Simulation summary

At the DFT-r2SCAN level, Ti2Pt2InSb (space group No. 122) shows a calculated minimum direct energy gap of 0.924 eV.

At the MS2 level, RbGaAsH (space group No. 156) shows a volume per atom of 23 Å3/atom.

At the RPA@r²SCAN level, CaTe (space group Pm-3m) (at 1.5 GPa) shows an enthalpy difference with respect to the NiAs-type structure of 294.2 meV atom⁻¹.

At the SG4 level, TiAlSi (space group No. 189) shows an electronic density of states near the Fermi level (within about 0.2 eV) of 0.824 states/eV per atom.